Computed values

Crystal & Space group & Case & Theory & Remark & Result \\
\hline
HfPtGe & P-62m & - & DFT-HSE06 & - & density of states within about 0.2 eV of the Fermi energy 0.264 states/eV per atom \\
La2Sc2Ge2N & I4/mmm, no. 139 & (100) surface plane, 4.4 Å film & DFT-HSE06 & - & density of states within about 0.2 eV of the Fermi energy 0.751 states/eV per atom \\
Ca2Sn2AsP & - & film with its surfaces parallel to the (110) planes, about 12 Å thick & BEEF-vdW & - & density of states within about 0.2 eV of the Fermi energy 0.288 states/eV per atom \\
Sc2Cu2Sn & P4/mbm & (100) surface, 7.1 Å film & DFT-PBEsol & doubtful & density of states within about 0.2 eV of the Fermi energy 0.779 states/eV per atom \\
NiWP2 & P63/mmc, no. 194 & (10-10) surface plane, 11.5 Å film & DFT (LDA) & - & density of states within about 0.2 eV of the Fermi energy 0.442 states/eV per atom \\
ScCuGa2 & Cmcm, no. 63 & - & r2SCAN+SOC & - & density of states within about 0.2 eV of the Fermi energy 0.391 states/eV per atom \\
ZrNb3C3 & R3m, no. 160 & (11-20) surface plane, 6.3 Å film & DFT-r2SCAN & - & density of states within about 0.2 eV of the Fermi energy 0.708 states/eV per atom \\
MgScHfFe & P4mm, no. 99 & - & mTASK & - & density of states within about 0.2 eV of the Fermi energy 0.573 states/eV per atom; average electron speed at the Fermi level 4.244 10⁵ m/s \\
InSn & I41/amd, no. 141 & (110) surface plane, 5.1 Å film & BEEF-vdW & - & density of states within about 0.2 eV of the Fermi energy 0.535 states/eV per atom \\
RuZn2Si & P63/mmc, no. 194 & - & DFT-PBEsol & doubtful & density of states within about 0.2 eV of the Fermi energy 0.404 states/eV per atom \\
Zr2TiVC4 & R3m & - & DFT-HSE06 & - & density of states within about 0.2 eV of the Fermi energy 0.233 states/eV per atom \\
BaRh2In & R-3m, no. 166 & - & DFT (LDA) & - & density of states within about 0.2 eV of the Fermi energy 0.767 states/eV per atom; average electron speed at the Fermi level 3.512 10⁵ m/s \\
Sr3Al2Ge2 & Immm, no. 71 & (010) surface plane, 9.6 Å film & HISS & - & density of states within about 0.2 eV of the Fermi energy 0.375 states/eV per atom \\
LaAuCuGa2 & P4/nmm & - & DFT-HSE06 & - & density of states within about 0.2 eV of the Fermi energy 0.473 states/eV per atom \\
Sc2SbSe & Pmmn, no. 59 & (001) surface plane, 13.8 Å film & DFT (LDA) & - & density of states within about 0.2 eV of the Fermi energy 0.553 states/eV per atom \\
HfAgZn & P4/nmm & - & MS0 & - & density of states within about 0.2 eV of the Fermi energy 0.479 states/eV per atom \\
Hf4C3N & - & (110) film, about 11 Å thick ({100} on the underlying cubic axes) & EV93 & - & density of states within about 0.2 eV of the Fermi energy 0.155 states/eV per atom \\
Ni3Fe & P4/nmm & (100) surface, 7.3 Å film & r2SCAN+rVV10 & - & density of states within about 0.2 eV of the Fermi energy 0.858 states/eV per atom; degree of spin polarisation around EF -61.24 %; max. atomic spin moment ms 3.114 μB \\
BaCaZn2Sn2 & P-3m1, no. 164 & - & DFT-PBEsol & - & density of states within about 0.2 eV of the Fermi energy 0.215 states/eV per atom; Hill shear modulus 30.33 GPa; aggregate Young's modulus Y (VRH) 73.69 GPa; C11 106.2 GPa; C12 23.17 GPa; C13 29.00 GPa \\
Ru2NiCu & P4/mmm, no. 123 & (110) surface plane, 7.2 Å film & DFT-PBEsol & - & density of states within about 0.2 eV of the Fermi energy 1.692 states/eV per atom \\
MnRh2Ga & Fm-3m & (110) surface, 10.6 Å film & r2SCAN+rVV10 & - & density of states within about 0.2 eV of the Fermi energy 0.576 states/eV per atom; degree of spin polarisation around EF 45.68 %; max. atomic spin moment ms 4.188 μB \\
HfAuAg & - & film with its surfaces parallel to the (110) planes, about 8 Å thick, with Cu for the outermost Ag & DFT (LDA) & - & density of states within about 0.2 eV of the Fermi energy 0.655 states/eV per atom \\
PtNiZn3 & C2/c, no. 15 & (001) surface plane, 8.6 Å film & vdW-DF-cx & - & density of states within about 0.2 eV of the Fermi energy 0.401 states/eV per atom \\
BaPtGa2 & R-3m, no. 166 & (11-20) surface plane, 6.4 Å film & HISS+SOC & doubtful & density of states within about 0.2 eV of the Fermi energy 0.729 states/eV per atom \\
Ru5Pt4 & I4/mmm, no. 139 & (001) surface plane, 5.7 Å film & r2SCAN+SOC & - & density of states within about 0.2 eV of the Fermi energy 1.158 states/eV per atom \\
VRh & Cmmm, no. 65 & (100) surface plane, 14.4 Å film & BEEF-vdW & - & density of states within about 0.2 eV of the Fermi energy 1.219 states/eV per atom \\
RhPd5 & Cmmm, no. 65 & - & vdW-DF-cx & - & density of states within about 0.2 eV of the Fermi energy 2.093 states/eV per atom \\
Sr2IrNiO6 & I4/m, no. 87 & (100) surface plane, 8.2 Å film & DFT (LDA) & - & density of states within about 0.2 eV of the Fermi energy 0.811 states/eV per atom; degree of spin polarisation around EF 4.02 %; max. atomic spin moment ms 1.214 μB \\
Pd4As & P-421c, no. 114 & (101) surface plane, 7.6 Å film & DFT-PBEsol & - & density of states within about 0.2 eV of the Fermi energy 0.638 states/eV per atom \\
Bi2AsTe & R-3m, no. 166 & (10-10) surface plane, 3.9 Å film & v2-sregTM & doubtful & density of states within about 0.2 eV of the Fermi energy 0.466 states/eV per atom \\
Cu3Sn & - & film with its surfaces parallel to the (111) planes, about 9 Å thick, with In for the outermost Sn & DFT (LDA) & - & density of states within about 0.2 eV of the Fermi energy 0.368 states/eV per atom \\
Sc2PBi & R3m, no. 160 & (11-20) surface plane, 7.4 Å film & DFT-PBEsol & doubtful: this method may have relaxed the cell to another structure than the given one & density of states within about 0.2 eV of the Fermi energy 0.620 states/eV per atom \\